First-principles data

Crystal	Space group	Theory	Vibrational free energy (50 K) [meV/atom]	Vibrational free energy (100 K) [meV/atom]	Vibrational free energy (200 K) [meV/atom]	Vibrational free energy (298 K) [meV/atom]	Vibrational free energy (600 K) [meV/atom]	Vibrational free energy (1000 K) [meV/atom]
LiEuO2	Pnma	r2SCAN	56	54	44	25	-71	-255
Rb2CuAuBr6	I4/mmm	r²SCAN+rVV10	14	3	-34	-82	-275	-590
Sr6TiO8	Fm-3m	r2SCAN	49	46	34	13	-91	-287
fergusonite LuNbO4	C2/c	r2SCAN	68	66	56	40	-48	-219
InGaS3	Cmc21	r²SCAN+rVV10	39	35	19	-7	-129	-349
La2WN4	Fddd	r2SCAN	62	59	47	26	-75	-263
half-Heusler LiAlGe	-	r2SCAN	47	45	34	14	-89	-282
Ba4Mn3O7(BO3)	Amm2	r²SCAN+U	62	59	48	28	-70	-255
BaLaCuSe2S	Cmcm	r²SCAN+rVV10	23	18	-7	-43	-197	-461
Sr2PbF6	Immm	r2SCAN	36	33	17	-10	-133	-355
MnSb2F12	P-1	r²SCAN+U+rVV10	56	53	40	18	-87	-282
SmZrF7	P21	r2SCAN	47	44	30	6	-106	-312